First-principles data

formula & symmetry & system & method & remark & result \\
\hline
Pb$_2$LaNbO$_6$ & No. 12 & (010) plane strained biaxially by -0.5% & PBE & - & longest Pb–neighbour distance in the first coordination sphere 2.546 Å; strain along the (010) plane normal 0.406 % \\
lead zirconate titanate 50/50 & No. 38 & -1% [010] uniaxial strain & PBE & - & longest Pb–neighbour distance in the first coordination sphere 3.016 Å; average lateral strain 0.858 % \\
ScPb$_2$NbO$_6$ & No. 38 & (100) plane strained biaxially by -2% & PBE & - & longest Pb–neighbour distance in the first coordination sphere 2.485 Å; strain along the (100) plane normal 1.400 % \\
Pb2SO5 & C2/m & -2% uniaxial strain along [010] & PBE & - & longest Pb–neighbour distance in the first coordination sphere 2.800 Å; average lateral strain 0.447 % \\
α-plumbic oxide & - & (100) plane strained biaxially by +1% & PBEsol & - & longest Pb–neighbour distance in the first coordination sphere 2.237 Å; strain along the (100) plane normal -1.163 % \\
ordered PbGe$_{0.25}$Sn$_{0.75}$ & No. 3 & -1% [001] uniaxial strain & r²SCAN & - & longest Pb–neighbour distance in the first coordination sphere 2.965 Å; average lateral strain 0.367 % \\
Pb$_3$ZrTi$_2$O$_9$ & No. 65 & at p = 4.5 GPa & r²SCAN & - & longest Pb–neighbour distance in the first coordination sphere 2.983 Å; volume strain ε$_V$ -2.457 % \\
Pb3CdSn2S6 & Cmmm & -0.75% biaxial strain in the (100) plane & r²SCAN & - & longest Pb–neighbour distance in the first coordination sphere 3.170 Å; strain along the (100) plane normal 0.219 % \\
Pb$_3$F$_5$I & No. 36 & - & PBEsol & - & longest Pb–neighbour distance in the first coordination sphere 2.876 Å \\
AuCuCd2Pb2 & F222 & +3% uniaxial strain along [001] & PBE & - & longest Pb–neighbour distance in the first coordination sphere 3.854 Å \\
PbCdSeTe & Amm2 & - & PBEsol & - & longest Pb–neighbour distance in the first coordination sphere 3.244 Å \\
Pb$_6$SSe$_2$Te$_3$ & No. 5 & (100) plane strained biaxially by +1.6% & PBE & - & longest Pb–neighbour distance in the first coordination sphere 3.505 Å; strain along the (100) plane normal -1.297 % \\
ordered PbS$_{0.5}$Se$_{0.5}$ & No. 11 & -1.2% [001] uniaxial strain & PBE & - & longest Pb–neighbour distance in the first coordination sphere 3.112 Å; average lateral strain 0.405 % \\
PbHgSSe & No. 25 & at p = 3 GPa & PBEsol & - & longest Pb–neighbour distance in the first coordination sphere 2.887 Å; volume strain ε$_V$ -7.554 % \\
BaPbSn$_2$O$_6$ & No. 38 & (001) plane strained biaxially by +1.6% & PBE & - & longest Pb–neighbour distance in the first coordination sphere 2.407 Å; strain along the (001) plane normal -0.990 % \\
BaPb & No. 63 & (001) plane strained biaxially by -1.6% & PBEsol & - & longest Pb–neighbour distance in the first coordination sphere 3.112 Å; strain along the (001) plane normal 1.077 % \\
Sn$_6$PbSi$_3$ & No. 8 & -4.5% [100] uniaxial strain & r²SCAN & - & longest Pb–neighbour distance in the first coordination sphere 2.896 Å; average lateral strain 1.032 % \\
lead(II) zirconate & No. 38 & -1.6% [100] uniaxial strain & PBE & - & longest Pb–neighbour distance in the first coordination sphere 2.649 Å; average lateral strain 0.530 % \\
LiPbAlBi$_2$ & No. 47 & - & LDA & - & longest Pb–neighbour distance in the first coordination sphere 3.432 Å \\
PbBi & No. 12 & +0.5% [100] uniaxial strain & PBE & - & longest Pb–neighbour distance in the first coordination sphere 3.414 Å; average lateral strain -0.229 % \\
PbSi$_2$ & No. 12 & (001) plane strained biaxially by -1.6% & PBE & - & longest Pb–neighbour distance in the first coordination sphere 2.956 Å; strain along the (001) plane normal 1.267 % \\
CaPb2Zr3O9 & Amm2 & - & PBEsol & - & longest Pb–neighbour distance in the first coordination sphere 2.335 Å \\
SrPbTi$_2$O$_6$ & No. 38 & (001) plane strained biaxially by -1% & PBEsol & - & longest Pb–neighbour distance in the first coordination sphere 2.490 Å; strain along the (001) plane normal 1.940 % \\
PbSnSSe & No. 6 & (001) plane strained biaxially by -2% & rev-vdW-DF2 & - & longest Pb–neighbour distance in the first coordination sphere 3.615 Å; strain along the (001) plane normal 0.965 % \\
Pb$_3$Se$_2$Te & No. 71 & -2.4% [010] uniaxial strain & PBE & - & longest Pb–neighbour distance in the first coordination sphere 3.267 Å; average lateral strain 0.193 % \\
ScPb$_2$TaO$_6$ & No. 38 & (001) plane strained biaxially by +2% & PBE & - & longest Pb–neighbour distance in the first coordination sphere 2.489 Å; strain along the (001) plane normal -1.397 % \\
cotunnite (PbCl2) & Pnma & +3.6% biaxial strain in the (010) plane & PBEsol & - & longest Pb–neighbour distance in the first coordination sphere 3.185 Å; strain along the (010) plane normal -3.065 % \\
SnPbGeSi3N8 & Pm & -1% biaxial strain in the (001) plane & PBE & - & longest Pb–neighbour distance in the first coordination sphere 2.233 Å; strain along the (001) plane normal 0.693 % \\
Pb$_3$Zr$_2$TiO$_9$ & No. 38 & - & r²SCAN & - & longest Pb–neighbour distance in the first coordination sphere 2.795 Å \\
PbSiGe$_2$ & No. 25 & +4.5% [100] uniaxial strain & PBE & - & longest Pb–neighbour distance in the first coordination sphere 2.744 Å; average lateral strain -1.095 % \\
Pb$_4$SSe$_2$Te & No. 25 & - & PBEsol & - & longest Pb–neighbour distance in the first coordination sphere 3.278 Å \\
Pb$_5$C$_3$Ge$_2$ & No. 156 & at p = 1.5 GPa & r²SCAN & doubtful & longest Pb–neighbour distance in the first coordination sphere 3.497 Å \\